tetragonal BaCdGa$_2$Pt in I-4m2
functional: PET-OMat-S (machine-learned potential)
bulk modulus: 48 GPa